Task: estimate the r2SCAN+rVV10 result for Ho2Te5 in Cmcm.
Answer: absorption cross section per unit volume of a small sphere in water from 400 to 700 nm 20 μm²/μm³ and absorption cross section per unit volume of a small sphere in water from 700 to 1350 nm 3.2 μm²/μm³

Task: estimate the r2SCAN result for orthorhombic dinickel germanide.
Answer: absorption cross section per unit volume of a small sphere in water from 400 to 700 nm 19 μm²/μm³ and absorption cross section per unit volume of a small sphere in water from 700 to 1350 nm 5.6 μm²/μm³

Q: What does r2SCAN+rVV10 give for CsHgPo in Immm?
A: The absorption cross section per unit volume of a small sphere in water from 400 to 700 nm is 10 μm²/μm³ and the absorption cross section per unit volume of a small sphere in water from 700 to 1350 nm is 3.2 μm²/μm³.

Task: estimate the r2SCAN result for CaAg4Sn12 in Im-3.
Answer: absorption cross section per unit volume of a small sphere in water from 400 to 700 nm 12 μm²/μm³ and absorption cross section per unit volume of a small sphere in water from 700 to 1350 nm 2.5 μm²/μm³

Q: What does r2SCAN give for BaNiIrGa in R3m?
A: The absorption cross section per unit volume of a small sphere in water from 400 to 700 nm is 20 μm²/μm³ and the absorption cross section per unit volume of a small sphere in water from 700 to 1350 nm is 4.5 μm²/μm³.

Task: estimate the r2SCAN result for ZrPt$_8$Al$_2$ in Immm.
Answer: absorption cross section per unit volume of a small sphere in water from 400 to 700 nm 13 μm²/μm³ and absorption cross section per unit volume of a small sphere in water from 700 to 1350 nm 4.3 μm²/μm³

Q: What does r2SCAN give for NpNi$_2$Si$_2$ in I4/mmm?
A: The absorption cross section per unit volume of a small sphere in water from 400 to 700 nm is 18 μm²/μm³ and the absorption cross section per unit volume of a small sphere in water from 700 to 1350 nm is 8.1 μm²/μm³.

Task: estimate the r2SCAN result for MgZr$_2$Rh$_2$ in P4/mbm.
Answer: absorption cross section per unit volume of a small sphere in water from 400 to 700 nm 14 μm²/μm³ and absorption cross section per unit volume of a small sphere in water from 700 to 1350 nm 6.9 μm²/μm³

Q: What does r2SCAN give for ZnGa$_2$AlAs$_4$ in I$\bar{4}$2m?
A: The absorption cross section per unit volume of a small sphere in water from 400 to 700 nm is 4.6 μm²/μm³ and the absorption cross section per unit volume of a small sphere in water from 700 to 1350 nm is 17 μm²/μm³.

Task: estimate the r2SCAN result for MnPd$_3$Au$_2$ in Cmmm.
Answer: absorption cross section per unit volume of a small sphere in water from 400 to 700 nm 16 μm²/μm³ and absorption cross section per unit volume of a small sphere in water from 700 to 1350 nm 5.7 μm²/μm³

Task: estimate the r2SCAN result for Y$_4$MgAuZn$_2$ in R$\bar{3}$m.
Answer: absorption cross section per unit volume of a small sphere in water from 400 to 700 nm 19 μm²/μm³ and absorption cross section per unit volume of a small sphere in water from 700 to 1350 nm 7.4 μm²/μm³

Q: What does r2SCAN give for YZr$_2$Cu$_4$Si$_4$ in Immm?
A: The absorption cross section per unit volume of a small sphere in water from 400 to 700 nm is 11 μm²/μm³ and the absorption cross section per unit volume of a small sphere in water from 700 to 1350 nm is 4.4 μm²/μm³.